Calculated properties

1. Ba$_2$CuGa$_3$Al$_4$ (P$\bar{4}$m2, no. 115), point defect Va$_\text{Ba}^{×}$, 30-atom host supercell: MGGAC density of states within about 0.4 eV of the Fermi level 0.353 states/eV per atom
2. Ca$_3$Cu$_4$ (R$\bar{3}$, no. 148), point defect Au$_\text{Cu}$ (site 1 of 3), 1 in every 16 substituted: HSE06 hybrid DFT (remark: doubtful: it includes the strain energy of another functional's geometry) substitution energy -1.4 eV
3. chalcopyrite CuAlS$_2$, point defect Cr$_\text{Cu}$, 1 in every 10 substituted: DFT-LDA (remark: doubtful: it includes the strain energy of another functional's geometry) substitution energy 1.4 eV
4. TiNbMoGa (P4mm), Pb substituting for Ga, 1 in 8: r²SCAN+SOC density of states within about 0.4 eV of the Fermi level 0.486 states/eV per atom
5. 2H-ScCuO2 (P63/mmc), Nb substituting for Cu, 1 in 8: HSE06 hybrid DFT theoretical widest gap near the Fermi level 0.450 eV, theoretical gap between filled and empty levels 0.401 eV, net spin moment of the cell 2 μB [measured: undoped ScCuO2 (phase not stated): optical gap = 3.3 eV]
6. In$_2$Si$_2$O$_7$ (C2/m, no. 12), point defect Rh$_\text{Si}$, 1 in every 6 substituted: HSE06 hybrid DFT (remark: doubtful: it includes the strain energy of another functional's geometry) substitution energy 8.5 eV
7. Ru4PdSi5 (P4/mmm): PET-OMat-S (machine-learned potential) elastic constant C44 51.64 GPa, Poisson's ratio (Hill average) 0.348, longitudinal speed of sound in a polycrystal 6.196 km/s, transverse speed of sound in a polycrystal 2.989 km/s, elastic Debye temperature 425.6 K
8. Zr7TiCo2Ag6 (I4mm): DFT (PBEsol) theoretical band gap 0.0 eV
9. MoSi$_3$C$_4$ (P1, no. 1), point defect Va$_\text{C}^{×}$ (site 1 of 4), 32-atom supercell, elemental reference states: SevenNet-0 (machine-learned potential) formation energy 2.1 eV
10. CaZnAsH (R$\bar{3}$m, no. 166), point defect Ca$_\text{i}^{×}$, 56-atom host supercell: r2SCAN meta-GGA (remark: doubtful) net spin moment of the cell 0.488 μB, largest spin moment on one atom 0.019 μB
11. AuAsO3 (C2/m): DFT (PBEsol) formation energy -0.8 eV/atom
12. NiGa$_5$ (I4/mcm, no. 140), point defect Pt$_\text{Ni}$, 1 in every 4 substituted: DFT (PBEsol) substitution energy -0.7 eV
13. Ni$_3$Ge (I4/mmm, no. 139), (100)-oriented surface, slab thickness = 7.2 Å: r2SCAN meta-GGA work function 4.8 eV
14. Y$_2$MnNi$_4$P$_3$ (P$\bar{4}$m2, no. 115): PBEsol+DMFT largest lasting moment of a d shell in the paramagnet 3.448 μB, largest instantaneous moment of a d shell 3.616 μB
15. TeO$_2$ (Ima2, no. 46), point defect S$_\text{O}$ (site 2 of 3), 1 in every 32 substituted: HSE06 hybrid DFT (remark: doubtful: it includes the strain energy of another functional's geometry) substitution energy 2.4 eV
16. Ta5Au (Cmmm): MS-B86bl theoretical band gap 0.0 eV
17. ordered CdPtSi$_{0.25}$Ge$_{0.75}$ (Pm, no. 6): PET-OMAD-S (machine-learned potential) (remark: doubtful: it relaxed to a cell whose proportions differ from the given one's by over 8%) shear modulus (Hill average) 27.83 GPa, Young's modulus (Hill average) 77.55 GPa, highest zone-centre vibration of the computed cell 315.4 cm⁻¹, energy of mixing from CdPtSi and CdPtGe in the Pnma structure -0.807 meV/atom, Poisson's ratio (Hill average) 0.393, longitudinal speed of sound in a polycrystal 3.651 km/s
18. Na$_3$CrH$_6$ (R$\bar{3}$, no. 148), point defect Zn$_\text{Cr}$, 1 in every 7 substituted: optPBE-vdW net spin moment of the cell 19 μB, largest spin moment on one atom 2.843 μB
19. MnFe$_3$Co$_2$ (Cmmm, no. 65), (010)-oriented surface, slab thickness = 6.0 Å: DFT (PBEsol) surface energy 2.8 J/m2
20. Sn$_3$Pb$_5$S$_2$Se$_4$Te$_2$ (I4/mmm, no. 139): r2SCAN meta-GGA (remark: doubtful: the cell and its end members may not have kept one structure) energy of mixing from Sn4SSe2Te and Pb4SSe2Te in the P4/mmm structure 9.336 meV/atom
21. fluorite-type PtIn$_2$: WC density of states within about 0.4 eV of the Fermi level 0.421 states/eV per atom
22. InGa2B2Sb5 (R3m), (11-20) surface, 8.2 Å film: r2SCAN meta-GGA electron affinity 4.3 eV
23. ScIn$_2$CrS$_6$ (R3, no. 146), point defect Li$_\text{i}^{×}$, 40-atom supercell, elemental reference states: DFT (PBEsol) formation energy -1.2 eV
24. YAgS$_2$ (C2/m, no. 12), (100)-oriented surface, slab thickness = 13.0 Å: TASK electron affinity 1.7 eV
25. TiAu9 (C2/m): r2SCAN meta-GGA lattice constant a 9.146 Å, lattice constant b 4.065 Å, lattice constant c 9.334 Å, density 17.43 g/cm³, mean distance to the nearest neighbour 2.847 Å, β of the conventional cell 91.73 °
26. MgCdZn$_4$O$_6$ (Pm, no. 6): HISS theoretical widest gap near the Fermi level 3.129 eV, theoretical gap between filled and empty levels 3.129 eV
27. Sr$_3$As$_2$ (Immm, no. 71), (100)-oriented surface, slab thickness = 9.1 Å: DFT (PBEsol) surface energy 0.7 J/m2
28. MgCu$_3$S$_2$Te$_2$ (C2, no. 5): SevenNet-0 (machine-learned potential) (remark: doubtful: the cell and its end members may not have kept one structure) energy of mixing from Cu2STe and Mg2STe in the I-42d structure 8.114 meV/atom
29. AcPtI, Br substituting for I in a sheet, 12.5% Br: HSE12 theoretical widest gap near the Fermi level 1.008 eV, theoretical gap between filled and empty levels 1.008 eV
30. Ti$_2$CrAg (P4/mmm, no. 123): PET-OMat-S (machine-learned potential) bulk modulus 119 GPa
31. Pb$_3$Sn$_2$S$_4$Se (I4mm, no. 107), (100)-oriented surface, slab thickness = 8.3 Å: DFT-LDA ionization potential 4.6 eV
32. Rb$_2$SiH$_5$F (I4mm, no. 107), point defect Va$_\text{F}^{×}$, 36-atom host supercell: DD-PBE0 (remark: doubtful) theoretical widest gap near the Fermi level 2.673 eV